DFT results

[r2SCAN molecular dynamics] HCl-modified a-HfO2 (2.5 HCl per nm² added to the bare surface), recoil ejection of Hf from the surface, kick along the outward normal to the Hf atom, which has 5 Hf-O and 2 Hf-Cl bonds to the surface and lies 1.56 Å below the highest atom, 1.19 nm² cell at 0 K, one trajectory after a recoil of 19.06 eV, the departing fragment being the kicked atoms with any ligands that hung on them, less any that have broken away (remark: may be off, as the trajectory didn't conserve energy well; a learned potential made the glass): force pulling the departing fragment back (at 131.8 fs) = 1.33 eV/Å, force pulling the departing fragment back (at 185.8 fs) = -0.91 eV/Å, force pulling the departing fragment back (at 230.8 fs) = -1.75 eV/Å, force pulling the departing fragment back (at 263.33 fs) = 0.19 eV/Å, force pulling the departing fragment back (at 305.67 fs) = 1.10 eV/Å
[r2SCAN molecular dynamics] α-quartz SiO2(0001) (9.7 geminal Si–OH per nm²) modified with HCl at 4.2 nm⁻², recoil ejection of Cl from the surface, kick along the outward normal to the Cl atom, which has no covalent bonds to the surface and lies 1.03 Å below the highest atom, 1.44 nm² cell at 0 K, one trajectory after a recoil of 2.07 eV, the departing fragment being the kicked atoms with any ligands that hung on them, less any that have broken away (remark: may be off, as the trajectory didn't conserve energy well): force pulling the departing fragment back (at 155.8 fs) = -0.31 eV/Å, force pulling the departing fragment back (at 193.09 fs) = 0.36 eV/Å, force pulling the departing fragment back (at 243.39 fs) = 0.62 eV/Å, force pulling the departing fragment back (at 294.81 fs) = 0.83 eV/Å, force pulling the departing fragment back (at 342.34 fs) = 0.59 eV/Å, force pulling the departing fragment back (at 394.16 fs) = 1.01 eV/Å
[r2SCAN molecular dynamics] clean Al(111) surface after addition of 14.5 H/nm², recoil ejection of AlH from the surface, AlH launched outward along the surface normal with 4.146 eV, all its atoms at one velocity, 3 Al-H surface bonds, Al 1.58 Å below the highest atom, 0.83 nm² cell at 0 K, single run, the outgoing fragment being the kicked atoms with any ligands still hanging on, minus any that broke away: force pulling the departing fragment back (at 116.72 fs) = 0.94 eV/Å, force pulling the departing fragment back (at 141.55 fs) = 0.39 eV/Å
[r2SCAN molecular dynamics] clean W(110) surface after addition of 14.2 H/nm², recoil ejection of WH from the surface, outward-normal kick to the whole WH group incl. shared ligands, 10 W-W, 2 W-H and 2 H-W bonds to the surface, W 1.10 Å below the highest atom, 0.85 nm² cell, 0 K, single trajectory at 11.74 eV recoil, departing fragment = kicked atoms plus ligands still attached, minus any that broke away: force pulling the departing fragment back (at 16.19 fs) = 3.98 eV/Å, force pulling the departing fragment back (at 31.59 fs) = 3.78 eV/Å, force pulling the departing fragment back (at 48.69 fs) = 3.20 eV/Å, force pulling the departing fragment back (at 70.22 fs) = 4.12 eV/Å, force pulling the departing fragment back (at 94.42 fs) = 2.46 eV/Å, force pulling the departing fragment back (at 125.22 fs) = 1.76 eV/Å
[r2SCAN molecular dynamics] β-Si3N4(0001) surface with 6.0 NH2/nm² and 6.0 NH/nm², recoil ejection of N from the surface, kick along the outward normal to the N atom, which has 3 N-Si bonds to the surface and lies 2.10 Å below the highest atom, 1.50 nm² cell at 0 K, one trajectory after a recoil of 13.11 eV, the departing fragment being the kicked atoms with any ligands that hung on them, less any that have broken away: force pulling the departing fragment back (at 4.08 fs) = 5.48 eV/Å, force pulling the departing fragment back (at 8.67 fs) = 9.21 eV/Å, force pulling the departing fragment back (at 13.68 fs) = 8.09 eV/Å, force pulling the departing fragment back (at 23.83 fs) = 1.56 eV/Å, force pulling the departing fragment back (at 38.83 fs) = 1.06 eV/Å, force pulling the departing fragment back (at 67.33 fs) = 0.49 eV/Å
[r2SCAN molecular dynamics] (111) face of silicon with every top atom singly terminated by hydrogen and a subsequent HF loading of 5.2 nm⁻², recoil ejection of SiF3 from the surface, kick along the outward normal to the group SiF3 as a whole, which has 1 Si-Si bond to the surface and whose Si lies 1.13 Å below the highest atom, 1.15 nm² cell at 0 K, one trajectory after a recoil of 6.271 eV, the departing fragment being the kicked atoms with any ligands that hung on them, less any that have broken away: force pulling the departing fragment back (at 146.8 fs) = 0.06 eV/Å, force pulling the departing fragment back (at 191.8 fs) = 1.42 eV/Å
[r2SCAN molecular dynamics] monoclinic ZrO2(-111), initially bare, with O replaced by 2 Br at 5.3 per nm², recoil ejection of ZrBr2 from the surface, 12.04 eV recoil of ZrBr2 as a whole along the outward surface normal, 2 Zr-O and 2 Zr-Br bonds to the surface, Zr 1.93 Å below the highest atom, 1.33 nm² cell, 0 K, single trajectory, departing fragment = kicked atoms plus any ligands still attached, minus any atoms that broke away (remark: may be off, as the trajectory didn't conserve energy well): force pulling the departing fragment back (at 16.96 fs) = 3.58 eV/Å, force pulling the departing fragment back (at 34.95 fs) = 3.94 eV/Å, force pulling the departing fragment back (at 55.49 fs) = 2.55 eV/Å, force pulling the departing fragment back (at 79.11 fs) = 3.47 eV/Å, force pulling the departing fragment back (at 103.11 fs) = 5.00 eV/Å, force pulling the departing fragment back (at 132.22 fs) = 3.48 eV/Å